Computed values

face-centered cubic cobalt metal, (001) surface plane, 14.1 Å film by WC => net moment 1.69 μB per atom
VAlBi [P3112] by WC => net moment 0.21 μB per atom
MnAs (manganese monoarsenide) [Pnma], (100) surface plane, 8.1 Å film by DFT-PBEsol => net moment 1.33 μB per atom
Cr (chromium metal), (001)-oriented film, about 10 Å thick, with Co for the outermost Cr by DFT-PBEsol => net moment 0.39 μB per atom
intermetallic GdPt3, (111)-oriented film, about 9 Å thick, with Sc for the outermost Gd by DFT-PBEsol => net moment 0.88 μB per atom
CoPt3Ni2 [P4/mmm], (110) surface, 7.5 Å film by DFT (LDA) => net moment 0.68 μB per atom
BiSbMnFeO6 [R3] by DFT (LDA) => net moment 0.71 μB per atom
intermetallic MnPt3, (111)-oriented film, about 9 Å thick, with Ta for the outermost Mn by DFT-PBE => net moment 0.56 μB per atom